Calculated properties

WC gives Mg2Ru3In [Cmmm] a lowest zone-center optical phonon frequency (negative if imaginary) of -104.7 cm-1. r²SCAN predicts that CaZnSSe [Pmm2] has a lowest zone-center optical phonon frequency (negative if imaginary) of 64.29 cm-1. GGA-PBEsol predicts that CoGe [Pnma] (-1% equibiaxial strain in (010)) has a lowest zone-center optical phonon frequency (negative if imaginary) of 109.8 cm-1. GGA-PBEsol gives Mg3Zn2SeTe4 [R3m] a lowest zone-center optical phonon frequency (negative if imaginary) of 23.63 cm-1. GGA-PBEsol predicts that Ni2B [I4/mcm] has a lowest zone-center optical phonon frequency (negative if imaginary) of 159.1 cm-1. GGA-PBEsol predicts that Au5SiSb [P4/mmm] has a lowest zone-center optical phonon frequency (negative if imaginary) of 48.85 cm-1, a phonon-induced electrical resistivity parallel to the basal plane at room temperature of 16.13 μΩ cm, a phonon contribution to the c-axis resistivity at room temperature of 38.28 μΩ cm, an electron-phonon mass enhancement parameter λ of 0.458 and an electron mean free path λ (300 K) of 8.264 nm. HSE gives AlTe [Fm-3m] (+1.5% uniaxial strain parallel to [001]) a lowest zone-center optical phonon frequency (negative if imaginary) of 82.40 cm-1. r²SCAN gives BaIrGe [P4/nmm] a lowest zone-center optical phonon frequency (negative if imaginary) of 64.50 cm-1. EAM (force field) gives CoNi5 [P-62m] a lowest zone-center optical phonon frequency (negative if imaginary) of 136.4 cm-1. GFN1-xTB (tight binding) predicts that AlIn3NP3 [Cm] (+2.4% shear strain between [100] and [010]) has a lowest zone-center optical phonon frequency (negative if imaginary) of 44.41 cm-1. HSE06+D3(BJ) gives AgYTe2 [R3m] a lowest zone-center optical phonon frequency (negative if imaginary) of 26.20 cm-1. r²SCAN predicts that BaAs [P-62m] has a lowest zone-center optical phonon frequency (negative if imaginary) of 67.81 cm-1, a mean phonon thermal conductivity κph at a temperature of 300 K of 2.155 W/m·K, a lattice thermal conductivity κ⊥ (normal to c) at room temperature of 2.222 W/m·K, a c-axis component of the lattice thermal conductivity tensor at room temperature of 2.021 W/m·K and a Tr(κL)/3 at room temperature with zero isotopic mass variance of 2.160 W/m·K. MACE-MPA-0 (machine-learned potential) gives Pb3SnTi2O9 [P4mm] a lowest zone-center optical phonon frequency (negative if imaginary) of 25.92 cm-1. HSE predicts that SnSe2 [I4/mcm] (remark: doubtful: differences from other cells or methods may come from unequal k-meshes, smearings or other settings) has a lowest zone-center optical phonon frequency (negative if imaginary) of -49.47 cm-1. HISS gives Sr2NiAuP2 [P-6m2] a lowest zone-center optical phonon frequency (negative if imaginary) of 70.81 cm-1. SCC-DFTB (tight binding) predicts that lonsdaleite Si (+2% equibiaxial strain in (11-20)) has a lowest zone-center optical phonon frequency (negative if imaginary) of 128.6 cm-1. HSE predicts that Ti4CoPd [Cmmm] has a lowest zone-center optical phonon frequency (negative if imaginary) of 141.1 cm-1. HSE gives InGa2AlAs4 [Pmm2] (-1.6% equibiaxial strain in (001)) a lowest zone-center optical phonon frequency (negative if imaginary) of 56.49 cm-1. GGA-PBEsol predicts that LiTaPtZn [F-43m] has a lowest zone-center optical phonon frequency (negative if imaginary) of 162.9 cm-1 and a Δn (ne − no) of 0.000. GGA-PBEsol gives MoNi3Al2 [P4/mmm] a lowest zone-center optical phonon frequency (negative if imaginary) of 130.0 cm-1. r²SCAN gives Al2NP [R3m] (at p = 2.5 GPa) a lowest zone-center optical phonon frequency (negative if imaginary) of 161.3 cm-1. PBEsol+D3(BJ)+SOC gives SrLa2S2H4 [I4/mmm] a lowest zone-center optical phonon frequency (negative if imaginary) of 76.02 cm-1. GGA-PBEsol predicts that B3N2As [I-4m2] (+0.75% uniaxial strain parallel to [110]) has a lowest zone-center optical phonon frequency (negative if imaginary) of 254.6 cm-1, a mean phonon thermal conductivity κph at a temperature of 300 K of 105.6 W/m·K, a lattice thermal conductivity κ⊥ (normal to c) at room temperature of 125.4 W/m·K and a Tr(κL)/3 at room temperature with zero isotopic mass variance of 109.9 W/m·K. r2SCAN+D3(BJ) predicts that Nb2TiSnS8 [P-1] (+3% uniaxial strain along [001]) has a lowest zone-center optical phonon frequency (negative if imaginary) of -65.55 cm-1.